DFT results

β-Si₃N₄ (#176), V_N-Hᵢ complex, 3-fold Si-coordinated N site, mean distance 1.74 Å, total magnetic moment 0 μB for q = 0 and 1 μB for q = -1, metastable configuration for q = 0; DFT (r2SCAN) (remark: one charge is never the lowest (negative U); such barriers missed their lab check, and real ones can be far lower); Eb (Marcus), electron capture, q = 0: 0.03 eV; hole capture barrier Eb (classical, CCD, initial charge state q = -1): 1.85 eV; activation barrier for capture of a hole at charge -1, Marcus model: 0.57 eV
monoclinic HfO₂ (#14), C_O-Sn_Hf complex, 3-fold Hf-coordinated O site, mean distance 2.08 Å, total magnetic moment 0 μB for q = +2 and 1 μB for q = +1, metastable configuration for q = +1; HISS (remark: it has rearranged away from the named sites; one charge is never the lowest (negative U); such barriers missed their lab check, and real ones can be far lower); Eb (Marcus), electron capture, q = +2: 0.00 eV
A-type La₂O₃, C_La, N↑ − N↓ equivalent to 1 μB at q = -2 and 2 μB at q = -3, higher-lying local minimum at q = -2; DD-r2SCAN (remark: one charge is never the lowest (negative U); the same atoms are lower as another defect; other motions may carry the capture; the carrier changes its orbital on the way; one vibration describes it poorly; such barriers missed their lab check, and real ones can be far lower); Eb (Marcus), electron capture, q = -2: 0.13 eV
wurtzite AlN (P63mc), Ga on Al's site next to a vacancy of N, net spin 0 μB at charge +1 and 1 μB at charge 0; DD-r2SCAN (remark: such barriers missed their lab check, and real ones can be far lower); Eb (Marcus), electron capture, q = +1: 0.39 eV
ZrSiO4 (I41/amd), vacancy of Si, net spin 1 μB at charge -3 and 0 μB at charge -4; DFT (r2SCAN) (remark: one charge is never the lowest (negative U); other motions may carry the capture; the carrier moves to other atoms on the way, and a lower barrier may exist; such barriers missed their lab check, and real ones can be far lower); activation barrier for capture of a hole at charge -4, Marcus model: 0.11 eV
monoclinic Ga₂O₃, Li_Ga-Hᵢ complex, Ga site with 4 O ligands, mean bond length 1.84 Å, net spin moment 2 μB when the charge is +1 and 1 μB when it is 0; DD-r2SCAN (remark: such barriers missed their lab check, and real ones can be far lower); Eb (Marcus), electron capture, q = +1: 0.98 eV
4H-SiC, Al_C, h configuration on the C sublattice, M(q = +1) = 2 μ_B, M(q = 0) = 1 μ_B; hybrid DFT (HSE06) (remark: the same atoms are lower as another defect; the spin is unsure; such barriers missed their lab check, and real ones can be far lower); Eb (Marcus), electron capture, q = +1: 1.35 eV; activation barrier for capture of a hole at charge 0, Marcus model: 0.61 eV
zinc-blende GaP (#216), Pd_Ga, M_tot = 2 μ_B at q = +1, M_tot = 3 μ_B at q = 0; DD-r2SCAN (remark: the spin is unsure; such barriers missed their lab check, and real ones can be far lower); activation barrier for capture of a hole at charge 0, Marcus model: 0.03 eV